| compound | symmetry | system | theory | remark | result |
|---|---|---|---|---|---|
| Sc3RuCoGa4 | P-6 | -1.6% biaxial strain in the (0001) plane | SevenNet-l3i5 (machine-learned potential) | - | volume 16.4 Å³ per atom |
| Hf-Cu-Cd compound HfCu4Cd | F-43m | - | r²SCAN | - | density of states within about 0.2 eV of the Fermi level 0.144 states/eV per atom; shear modulus (Hill average) 73.81 GPa; Young's modulus (Hill average) 189.8 GPa; elastic constant C11 229.2 GPa; elastic constant C12 107.0 GPa; elastic constant C44 83.72 GPa |
| Pd-Au-Cu compound Pd6AuCu | P4/mmm | - | LDA | doubtful | density of states within about 0.2 eV of the Fermi level 1.052 states/eV per atom |
| cobalt tantalum silicide Co6TaSi4 | P-6m2 | - | PET-OMat-S (machine-learned potential) | - | shear modulus (Hill average) 109.4 GPa; Young's modulus (Hill average) 281.0 GPa; elastic constant C11 342.9 GPa; elastic constant C12 150.0 GPa; elastic constant C13 151.1 GPa; elastic constant C33 363.5 GPa |